Ir3Au [R-3m], +2% biaxial strain in the (0001) plane by DFT (LDA) → lowest Γ-point phonon frequency excluding acoustic modes (imaginary reported as negative) 62.05 cm-1
Ba1 La1 N1 O1 [R3m] by PBEsol+D4 (remark: doubtful: the cell's symmetry or starting geometry may have kept it from a lower structure) → lowest Γ-point phonon frequency excluding acoustic modes (imaginary reported as negative) 52.97 cm-1
C1 Ta2 Zr1 [Cmmm] by DFT-HSE06 → calculated energy gap 0.0 eV
Ba1 Mg1 S2 [Pmmn] by DFT-HSE06 → calculated energy gap 3.2 eV
SrMgO2 [P4/nmm] by DFT-PBEsol → formation enthalpy -2.7 eV per atom
C4 Mo1 Si1 V2 [P3m1], -0.5% (0001) biaxial strain by PET-MAD-S 1.6 (machine-learned potential) → V/N 11 Å3/atom
Si1 Ta3 [Pm-3m] by DFT-r2SCAN → V/N 17 Å3/atom
As1 N2 Si1 Ti4 [P-6m2], lattice parameters set to Ti4AuSiN2 values by DFT-PBEsol → phonon-induced electrical resistivity parallel to the basal plane at 300 K 20.60 μΩ·cm, phonon contribution to the c-axis resistivity at 300 K 68.39 μΩ·cm, λ 0.611, electron mean free path at 300 K 4.079 nm
Al2 As2 Ga1 P1 [Imm2] by DFT-HSE06 → calculated minimum direct energy gap 2.439 eV
PdAu2Zn2 [R-3m] by MACE-MPA-0 (machine-learned potential) → lowest Γ-point phonon frequency excluding acoustic modes (imaginary reported as negative) 81.05 cm-1
hexagonal WC [P-6m2], +4.5% shear strain between [0001] and [11-20] by vdW-DF3-opt2 → near-Fermi-level density of states (DOS, window half-width ≈ 0.2 eV) 0.155 states/eV per atom, average Fermi velocity 5.266 10⁵ m/s, E(ε) − E(0) 20.37 meV per atom, shearing stress (τ) 13.80 GPa
Nb1 O8 P2 Pb1 [C2/m], lattice parameters set to BaNbP2O8 values by SevenNet-0 (machine-learned potential) → lowest Γ-point phonon frequency excluding acoustic modes (imaginary reported as negative) -56.34 cm-1
Mo1 O8 W3 [Pm-3m] by HISS → S-wave velocity of the polycrystalline material 4.337 km/s, elastic Debye temperature θD 669.4 K
Ba2PtO4 [Pbam] by DFT-PBEsol (remark: without LO-TO splitting) → maximum zone-center phonon frequency (no LO-TO splitting) 559 cm-1
H3 Pd1 Rb1 [P6_3/mmc] by DFT-PBEsol → bulk elastic modulus 27 GPa
As2 Ba1 Cu4 [Cmmm], lattice parameters set to BaCu4P2 values by DFT-PBEsol (remark: without LO-TO splitting) → maximum zone-center phonon frequency (no LO-TO splitting) 276 cm-1
HfPdCuIn [F-43m] by DFT-r2SCAN → lattice constant a 6.457 Å, density ρ 11.43 g/cm³, average distance from each atom to its closest neighbor 2.796 Å
Ge1 S2 [I4_1/amd] by HISS → calculated minimum direct energy gap 2.507 eV
Pt2 Si2 Ti1 Zr1 [P-4m2] by LMBJ → directionally averaged hole effective mass (harmonic mean) 0.615 m0
Al1 Cu1 Fe1 [P4/nmm] by DFT-HSE06 → calculated energy gap 0.0 eV
Ga2 La1 Ni2 [I4/mmm], lattice parameters set to LaAg2Ga2 values by DFT-PBEsol (remark: without LO-TO splitting) → maximum zone-center phonon frequency (no LO-TO splitting) 206 cm-1
Pt2 Se3 Te1 [P3m1], under an applied pressure of 2 GPa by HSE06+D3(BJ) → calculated energy gap 0.0 eV
Hf2N [P-3m1] by DFT-r2SCAN → near-Fermi-level density of states (DOS, window half-width ≈ 0.2 eV) 0.671 states/eV per atom, average Fermi velocity 3.484 10⁵ m/s, Drude ħω_p (rms average over x, y and z) 4.218 eV, basal-plane Drude plasma energy ħω_p 4.073 eV, ωp ∥ c 4.496 eV, direction-averaged ρλ 11.67 10⁻¹⁶ Ω m²
Mn2AlSi [I4mm] by PET-OMat-S (machine-learned potential) (remark: without LO-TO splitting) → maximum zone-center phonon frequency (no LO-TO splitting) 420 cm-1
In2 Ta1 Ti3 [P4/mmm], under an applied pressure of 5 GPa by MACE-MPA-0 (machine-learned potential) → lowest Γ-point phonon frequency excluding acoustic modes (imaginary reported as negative) 88.06 cm-1
Mg1 O4 Zn3 [P-4m2] by DFT-PBEsol (remark: without LO-TO splitting) → maximum zone-center phonon frequency (no LO-TO splitting) 595 cm-1
Mn1 Mo1 S4 [P2/m] by PBEsol+DMFT → largest local d moment surviving at long times in the paramagnet 3.015 μ_B, largest unscreened (instantaneous) d-shell local moment 3.280 μ_B
TlHIBr [Ima2] by MACE-MPA-0 (machine-learned potential) → GH 4.62 GPa, Young's modulus E in the Hill approximation 12.01 GPa, highest zone-center phonon frequency of the computed cell 1386 cm-1, ΔH_mix relative to TlHBr2 (I4/mcm) and TlHI2 (I4/mcm) -13.99 meV per atom, ν_VRH 0.299, longitudinal sound velocity vl (polycrystalline) 1.785 km/s
Ir2PdGa3 [P4/mmm] by SCAN → near-Fermi-level density of states (DOS, window half-width ≈ 0.2 eV) 0.212 states/eV per atom
As3 Ga2 In2 P1 [P3m1], +3.6% uniaxial deformation along [0001] by PET-OMAD-S (machine-learned potential) → lowest Γ-point phonon frequency excluding acoustic modes (imaginary reported as negative) 36.56 cm-1
Ba2 Ga1 O6 Ta1 [Fm-3m] by DFT-r2SCAN → static εr 28
Ga2B2N2SbAs [Cm] by BLYP → near-Fermi-level density of states (DOS, window half-width ≈ 0.4 eV) 0.081 states/eV per atom